DFT results

According to HSE06, a (112̄0)-oriented surface of silver copper fluoride (AgCuF₆) in R3̄ (thickness t = 7.9 Å) has an electron affinity of 8.90 eV. According to r2SCAN+rVV10, a nanosheet of SrGe₂I₆ in C2/m (N = 2 layers) has an ionization energy of 6.29 eV.